According to optB88-vdW//rev-vdW-DF2, the reaction Ru(EtCp)(dmpd)* → Ru(cyclo[C(CHCH3)CHCHCHCH])(dmpd)* + H* on Ru(0001) precovered with 1.3 dmpd per nm² (1.59 nm² cell, dmpd: 2,4-dimethylpentadienyl) (remark: the same calculation in rev-vdW-DF2 missed its lab check on clean surfaces' barriers) has an activation barrier from the adsorbed reactant of 0.73 eV.
According to r2SCAN+rVV10//rev-vdW-DF2, the bond scission of adsorbed Al(CH3)3I that gives Al(CH3)3* and I* on molybdenum (110) (remark: the same calculation in rev-vdW-DF2 missed its lab check; an adsorbate has partly split; a pose with a barely broken bond is lower; further bonds break past the saddle) has an activation barrier from the adsorbed reactant of 0.06 eV.